Simulation summary

intermetallic Er₃Co₃Bi₄ (I4̄3d) was studied in GGA-PBE, where its lattice constant a equals 9.674 Å. Within PW91, hexagonal germanium dioxide is found to have an energy of formation of -1.59 eV/atom. Experiment gives it a formation enthalpy of -551 kJ/mol (hexagonal, 298 K). Within HSE06@PBE, Zn3SSe2 (P3m1) (+1% uniaxial strain along [1-100], other dimensions held) is found to have a theoretical smallest direct gap of 2.424 eV. Within MACE-MPA-0 (machine-learned potential), Ru2Co4NiPt (P2/m) (-1.5% biaxial strain in the (010) plane) is found to have a volume of 12.3 Å³/atom. LaScO3 (P3m1) was studied in MACE-MPA-0 (machine-learned potential), where its elastic constant C11 equals 152.1 GPa, its elastic constant C12 equals 132.8 GPa, its elastic constant C13 equals 61.96 GPa, its elastic constant C33 equals 117.4 GPa and its elastic constant C44 equals 45.21 GPa. Within PET-OMat-S (machine-learned potential), magnesium manganese telluride (MgMnTe₂) (P3̄m1) (remark: not the ground state) is found to have a shear modulus (Hill average) of 20.18 GPa, a Young's modulus (Hill average) of 52.97 GPa, an elastic constant C11 of 76.86 GPa, an elastic constant C12 of 34.25 GPa, an elastic constant C13 of 30.66 GPa and an elastic constant C33 of 78.63 GPa. MgCdNF (P3m1) (at 6 GPa) was studied in rSCAN, where its volume equals 14.2 Å³/atom. w-indium nitride was studied in PBE0, where its theoretical band gap equals 1.09 eV. Measurements on it find a band gap of 0.7 eV (wurtzite, 298 K, approximate). Within GGA-PBE, hafnium titanium oxide (HfTi₃O₈) (Cmmm) (uniaxially strained by +2% along [100]) is found to have a hole mass (harmonic mean over directions) of 3.734 m_e, an energy relative to the unstrained cell of 4.623 meV/atom and a uniaxial stress, positive in tension of 6.834 GPa. Within GGA-PBEsol, Mg₂STe (P3m1) (biaxial ε∥ = +1%, (0001) plane) is found to have an energy relative to the unstrained cell of 1.017 meV/atom and a mean in-plane stress, positive in tension of 0.583 GPa. Within SCAN, MoReTe4 (P-6m2) (at 6 GPa) is found to have a density of states within about 0.2 eV of the Fermi level of 0.530 states/eV per atom. Within HSE06@PBE, thallium gallium disulfide (I4/mcm) (in the unit cell of TlGaSe₂) is found to have a theoretical band gap of 1.48 eV. Experimentally, unstrained TlGaS2 (C2/c) has a band gap of 2.45 eV (direct). Within GGA-PBE, RbCsGeI₆ (F4̄3m) is found to have a volume of 44.9 Å³/atom. Within MACE-MPA-0 (machine-learned potential), scandium copper indium oxide (ScCu₄In₃O₈) (C2/m) ((001)-plane biaxial strain: +1.6%, cell clamped out of plane) is found to have an energy relative to the unstrained cell of 6.514 meV/atom and a mean in-plane stress, positive in tension of 4.483 GPa. AgInSi₂O₆ (I4̄2m) (under 12 GPa pressure) was studied in GGA-PBE, where its lattice constant a equals 4.999 Å, its lattice constant c equals 7.262 Å, its density equals 6.860 g/cm³, its mean distance to the nearest neighbour equals 1.907 Å, its shortest distance from Si to its first shell of neighbours equals 1.815 Å and its longest distance from Si to its first shell of neighbours equals 1.816 Å. titanium vanadium oxide (TiV₃O₈) (P2/m) (biaxial ε∥ = +0.5%, (001) plane) was studied in r²SCAN, where its net moment equals 0.25 μB/atom.